Computed values

According to r2SCAN+rVV10, one HF molecule on free-standing graphene with a six-atom pore (one ring) (in the physisorbed state) (remark: the molecule can also react with the sheet) has a distance of its centre of mass from the sheet's mid-plane of 1.72 Å, a lateral distance of its centre of mass from the defect's centre of 0.36 Å, an angle between the line from the molecule's F to its H and the normal that points away from the sheet of 143 degrees, a Bader charge of the molecule of -0.05 e, a shortest distance from the molecule's H to the sheet's C of 2.26 Å and a F-H bond length in the molecule of 0.939 Å.